Calculated properties

Formula  Space group  System  Theory  Remark  ⁹¹Zr principal hyperfine coupling constant of smallest magnitude [MHz]  A(⁹¹Zr) principal value (middle in magnitude) [MHz]  A(⁹¹Zr) principal value (largest in magnitude) [MHz]
HfZrO4  Pc  C on O's site next to interstitial H, polar orthorhombic phase, Hf and Zr in alternate (001) planes, charge 0, spin 1/2, on the O site with 2 Hf and 1 Zr at a mean 2.11 Å, about C1 symmetry, nucleus: Zr with 6 O at 2.05 to 2.29 Å and 1 C at 2.30 Å, 2.3 Å from the atom with the most spin  HSE06 hybrid DFT  this charge is never the stable one; the isotropic part is numerically unsure by about 3 MHz; the isotropic part lacks core polarization  -50.2  -50.8  -79.3
monoclinic ZrO2  -  tin atom occupying a zirconium lattice site (Sn_{Zr}), charge +1, spin 1/2, about C1 symmetry, nucleus: Zr with 7 O at 2.04 to 2.25 Å, 2.22 Å from the atom with the most spin  HSE06 hybrid DFT  the isotropic part is numerically unsure by about 3 MHz; the isotropic part lacks core polarization  9.24  10.1  11.2